Calculated properties

At the revTPSS level, Mg4Au2In in R-3m shows an average DOS within approximately ±0.4 eV of the Fermi level of 0.324 states/eV per atom.
According to DFT-LDA, a neutral arsenic monovacancy (V_As) in rock-salt UAs (supercell size: 32 atoms) has an average DOS within approximately ±0.4 eV of the Fermi level of 3.139 states/eV per atom, a spin polarization near the Fermi level of 67.99 %, a total spin magnetic moment of the cell of 34.3 Bohr magnetons and a largest local spin magnetic moment μ_spin of 1.934 Bohr magnetons.
According to GGA-PBEsol, Pd3AuCu4Sn4 in I4mm (remark: doubtful) has an average DOS within approximately ±0.4 eV of the Fermi level of 0.412 states/eV per atom.
According to GGA-PBEsol, Ni3AgC in Pm-3m has an average DOS within approximately ±0.4 eV of the Fermi level of 0.767 states/eV per atom, a spin polarization near the Fermi level of -5.19 % and a largest local spin magnetic moment μ_spin of 0.184 Bohr magnetons.
According to DFT-LDA, Heusler MnCo2Si in Fm-3m has an average DOS within approximately ±0.4 eV of the Fermi level of 0.516 states/eV per atom, a spin polarization near the Fermi level of 20.11 % and a largest local spin magnetic moment μ_spin of 2.797 Bohr magnetons. Experiment gives it an ordered moment of 3.6 μB (L21, for Mn).
At the r2SCAN+rVV10 level, Cr substituting for Sn (next to 6 Se) in Sn2Pt3S3Se7 in P3m1 (1 in 6) shows an average DOS within approximately ±0.4 eV of the Fermi level of 0.169 states/eV per atom, a spin polarization near the Fermi level of 9.09 %, a total spin magnetic moment of the cell of 2.89 Bohr magnetons and a largest local spin magnetic moment μ_spin of 3.059 Bohr magnetons.
At the vdW-DF2 level, silver replacing platinum (Ag_Pt) (next to 2 Co, 4 Fe, 2 Ni and 4 Pt) in Fe4Co2Pt5Ni5 in Amm2 (1 out of 10) shows an average DOS within approximately ±0.4 eV of the Fermi level of 0.958 states/eV per atom, a spin polarization near the Fermi level of -53.13 %, a total spin magnetic moment of the cell of 38.5 Bohr magnetons and a largest local spin magnetic moment μ_spin of 2.859 Bohr magnetons.
At the AM05 level, F substituting for N (next to 4 Hf and 2 W) in HfW3N2 in P4mm (1 in 8) shows an average DOS within approximately ±0.4 eV of the Fermi level of 0.404 states/eV per atom.